compound, symmetry, system, method, remark, maximum zone-center phonon frequency (no LO-TO splitting) [cm-1]
Al5InAs6, P-31m, -, PET-OMat-S (machine-learned potential), without LO-TO splitting, 287
CuIn5, P4/mmm, -, DFT-HSE06, without LO-TO splitting, 120
AlB2-type BaGa2, P6/mmm, -, GAM, without LO-TO splitting, 180
LaAu2ZnGa, I-4m2, -, DFT-PBEsol, without LO-TO splitting, 182
FeGeF6, R-3, -, DFT-PBEsol, without LO-TO splitting, 546
ordered In0.6Ga0.4Bi, R3m, -, PET-OMAD-S (machine-learned potential), without LO-TO splitting, 166
SnBi4Se7, P-3m1, -, r2SCAN+rVV10, without LO-TO splitting, 181
LaPt3Al2, P6/mmm, +6.75% shear strain between [0001] and [11-20], DFT-r2SCAN, without LO-TO splitting, 387
BePbGe2P4, I-4, -, DFT-r2SCAN, without LO-TO splitting, 459
TiCu4Al, Cmmm, -, EAM (force field), without LO-TO splitting, 284
Ca2PbBr6, C2/m, -1.2% biaxial strain in the (001) plane, HSE06+D3(BJ), without LO-TO splitting, 238
Ga2Al5P4Sb3, R3m, -, SevenNet-l3i5 (machine-learned potential), without LO-TO splitting, 408
CaY2SnO6, R3, "biaxial ε∥ = +3%, (10-10) plane", DFT-HSE06, without LO-TO splitting, 587
Mg2CdHgTe4, P3m1, "biaxial ε∥ = +2%, (0001) plane", DFT-r2SCAN, without LO-TO splitting, 258
Zr3C2, R-3c, -, DFT-PBEsol, without LO-TO splitting, 579
Al7As5Sb2, R3m, at p = 3 GPa, PET-OMat-S (machine-learned potential), without LO-TO splitting, 385